Simulation summary

amorphous Al2SiO5 with one added Li atom, q = +1, midgap Fermi level, mean over the most stable site in each supercell by HSE06 on r²SCAN geometries (remark: not checked against measurements; a learned potential made the glass) → solution energy referenced to the isolated Li atom -4.27 eV
amorphous 10:1:1 indium-gallium-zinc oxide, O atom (bonded to 3 In; to 3 In and 1 Ga without the defect; 2.30 Å from the defect) at interstitial H (charge -1; as a hydroxyl; nearest metals In at 2.6 Å, Ga at 2.7 Å, In at 2.7 Å, In at 2.7 Å and In at 2.8 Å) by LAK on r²SCAN geometries (remark: such values missed their lab check; a learned potential made the glass; it may ionize in a larger cell; metals trap two of the electrons, and in HSE06 such forms are almost never as stable as charge +1) → ¹⁷O QCC (C_Q) 3.96 MHz
Ni(cyclo[CCHCHCHCH])(CH2CHCH2) adsorbed on Al/Ni-terminated NiAl(110) precovered with 0.6 Ni(Cp) per nm², 1.64 nm² cell by RPBE//rev-vdW-DF2 (remark: the same calculation in rev-vdW-DF2 missed its lab check on clean surfaces) → E_form (ref. Ni(s), CH4(g), H2(g)) 11.23 eV
Ag (space group Fm-3m, No. 225), freestanding 1.85 nm (100) film, 9 ML, T = 300 K, I ∥ [001] by r²SCAN (remark: not checked against measurements) → ballistic conductance per unit width for a Fermi level shift of -0.2 eV 19.5 G₀/nm, ballistic conductance per unit width for a Fermi level shift of -0.1 eV 19.1 G₀/nm, ballistic conductance per unit width for a Fermi level shift of +0.1 eV 19.3 G₀/nm, ballistic conductance per unit width for a Fermi level shift of +0.2 eV 20.0 G₀/nm
anatase TiO2 with 1 Be for Ti and 1 O vacancy in 12 formula units, lowest arrangement found, stress-free, space group Cm by r²SCAN+rVV10 (remark: not checked against measurements) → smallest unit-cell parameter 3.677 Å, middle lattice parameter 3.770 Å, longest unit-cell edge 9.728 Å, volume per f.u. 33.70 Å³, maximum displacement from an ideal lattice site 0.59 Å
Ni3Si (space group Pm-3m), (001) top surface, current in that plane and perpendicular to [100], single crystal with fully diffuse surfaces by r²SCAN + a Boltzmann size-effect model (remark: not checked against measurements; its bulk resistivity comes from a calculation that missed its lab check) → ρ_film (5 nm, 295 K) 52.0 micro-ohm cm, ρ_film (10 nm, 295 K) 44.4 micro-ohm cm, ρ_film (20 nm, 295 K) 40.0 micro-ohm cm
reaction Rh(acac)3(g) + 9 NH3(g) → Rh(s) + 9 HCN(g) + 6 CO(g) + 39/2 H2(g), acac: acetylacetonate by RPBE//rev-vdW-DF2 (remark: this method missed its lab check, putting depositions too far uphill) → reaction energy (electronic) 25.46 eV, thermodynamic driving force as ΔG of reaction at 200 °C, each gas at 1 bar 4.39 eV, thermodynamic driving force as ΔG of reaction at 300 °C, each gas at 1 bar 1.01 eV, thermodynamic driving force as ΔG of reaction at 400 °C, each gas at 1 bar -2.40 eV
the gas-phase dissociation MnH2⁺ (rearranged) → MnH⁺ + H by ωB97M-V//ωB97X-D3(BJ) (remark: not checked against measurements; unsure, as CCSD(T) disagrees) → 0 K dissociation energy 1.80 eV